DFT results

slab model of the orthorhombic Pca21 ZrO2 (100) surface (free-standing, 6 cation layers), polar axis c, 1×2 cell, bare, 1 Y for Zr and 1 interstitial H per 51 Å² cell, dopants in the outermost cation layer by r2SCAN on r2SCAN+rVV10 geometries (remark: the same calculation in r2SCAN+rVV10 missed its lab check; the doped film is only metastable; the doped film is only metastable with the dopants in the middle) -> dopant segregation energy E_seg referenced to the film's middle layers (negative when segregation is favoured) -1.520 eV per Y